Calculated properties

| formula | space group | system | method | V/N [A^3/atom] |
|---|---|---|---|---|
| AlCuPdRh | F-43m | - | DFT-HSE06 | 13.2 |
| AlGaCaSe2S2 | P21 | +1.6% (010) biaxial strain | DFT (LDA) | 23.9 |
| Ni2Fe4Ti3Hf3 | I4/mmm | - | PET-OMat-S (machine-learned potential) | 14.4 |
| Al2CuTa | P4/mmm | - | MS1 | 14.6 |